Crystal, Space group, Method, Remark, Result
Sn5Ge11, Pm, SevenNet-l3i5 (machine-learned potential), -, average volume per atom 27.4 Å3/atom
ordered W0.5Mo0.5Te2, #12, rev-vdW-DF2, doubtful, average electron effective mass 0.47 m_0